- Ta (Im-3m), in biaxial tension in (111), equal strains in the plane, free along its normal: r²SCAN (remark: past the first instability in r2SCAN) out-of-plane strain at 8% biaxial strain -7.5 %, out-of-plane strain at 10% biaxial strain -8.5 %, out-of-plane strain at 12% biaxial strain -9.2 %, out-of-plane strain at 14% biaxial strain -9.7 %, out-of-plane strain at 16% biaxial strain -10.2 %, out-of-plane strain at 18% biaxial strain -10.7 %
- SiO2 (No. 152), α-quartz phase, (11-20) biaxial tension with equal in-plane strains, zero out-of-plane normal stress: r²SCAN out-of-plane strain at 16% biaxial strain -10.3 %, out-of-plane strain at 18% biaxial strain -12.3 %, out-of-plane strain at 20% biaxial strain -14.3 %, out-of-plane strain at 22% biaxial strain -16.3 %, out-of-plane strain at 24% biaxial strain -18.2 %
- Pt (Fm-3m), in shear on (110) along [001], other stresses relaxed: r²SCAN (remark: a lower, probably false magnetic state was set aside; past the first instability in r2SCAN) strain normal to the shear plane at 17.5% shear strain -3.5 %
- gallium oxide (Ga2O3) (No. 12), β-Ga2O3 structure, b < c < a, β = 104°, (001)[010] shear, other stress components relaxed: r²SCAN strain normal to the shear plane at 1.4% shear strain 0.0 %, strain normal to the shear plane at 3.5% shear strain 0.0 %, strain normal to the shear plane at 7% shear strain -0.1 %, strain normal to the shear plane at 8.8% shear strain -0.2 %, strain normal to the shear plane at 9.4% shear strain -0.2 %, strain normal to the shear plane at 10.5% shear strain -0.2 %
- gallium arsenide (GaAs) (No. 216), periodically ordered alloy containing 1 P_As per 4 As lattice sites, neutral Ga4As3P supercell, space group P-43m, (111)[11-2] shear, all other stress components relaxed: r²SCAN strain normal to the shear plane at 1.4% shear strain 0.0 %, strain normal to the shear plane at 3.5% shear strain 0.0 %, strain normal to the shear plane at 7% shear strain 0.0 %, strain normal to the shear plane at 10.5% shear strain 0.1 %, strain normal to the shear plane at 14% shear strain 0.2 %, strain normal to the shear plane at 17.5% shear strain 0.2 %
- Si (Fd-3m), ordered alloy with Sn on 1 of 32 Si sites, neutral Si31Sn cell of symmetry I-43m, in shear on (111) along [11-2], other stresses relaxed: r²SCAN strain normal to the shear plane at 21% shear strain 0.1 %, strain normal to the shear plane at 24.5% shear strain -0.1 %, strain normal to the shear plane at 28% shear strain -0.3 %, strain normal to the shear plane at 31.5% shear strain -0.6 %, strain normal to the shear plane at 35% shear strain -1.0 %, strain normal to the shear plane at 38.5% shear strain -1.5 %
- BAs (No. 216), under (111)[-1-12] shear, all other stress components relaxed: r²SCAN strain normal to the shear plane at 1.4% shear strain 0.0 %, strain normal to the shear plane at 3.5% shear strain 0.1 %, strain normal to the shear plane at 7% shear strain 0.2 %, strain normal to the shear plane at 10.5% shear strain 0.5 %, strain normal to the shear plane at 14% shear strain 1.0 %, strain normal to the shear plane at 17.5% shear strain 1.6 %
- aluminum nitride (AlN) (No. 186), wurtzite phase, under pure shear stress on the (11-22) plane in the [-1-123] direction: r²SCAN strain normal to the shear plane at 1.4% shear strain 0.1 %, strain normal to the shear plane at 3.5% shear strain 0.2 %, strain normal to the shear plane at 7% shear strain 0.7 %, strain normal to the shear plane at 10.5% shear strain 1.3 %, strain normal to the shear plane at 14% shear strain 2.1 %, strain normal to the shear plane at 17.5% shear strain 2.9 %
- Ru (P63/mmc), under a constant hydrostatic pressure of 4 GPa, in shear on (0001) along [1-100], other stresses relaxed, stress and strain counted from the hydrostatic state: r²SCAN strain normal to the shear plane at 1.4% shear strain 0.0 %, strain normal to the shear plane at 3.5% shear strain 0.1 %, strain normal to the shear plane at 7% shear strain 0.4 %, strain normal to the shear plane at 10.5% shear strain 0.8 %, strain normal to the shear plane at 12.2% shear strain 1.1 %, strain normal to the shear plane at 14% shear strain 1.4 %
- cobalt silicide (CoSi2) (No. 225), fluorite structure, (111)[-1-12] shear, other stress components relaxed: r²SCAN strain normal to the shear plane at 1.4% shear strain 0.0 %, strain normal to the shear plane at 3.5% shear strain -0.1 %, strain normal to the shear plane at 7% shear strain -0.4 %, strain normal to the shear plane at 10.5% shear strain -0.9 %